DFT results

| formula | space group | case | theory | tensile surface stress averaged over directions [N/m] |
|---|---|---|---|---|
| ZrAgAl | P-6m2 | (0001) face, outermost layer a half layer of Zr, subsurface AgAl | DFT (r2SCAN) | -0.3 |
| TiPtGa | P63/mmc | (10-12) surface, ending in PtGa over 2 Ti | DFT (r2SCAN) | 2.1 |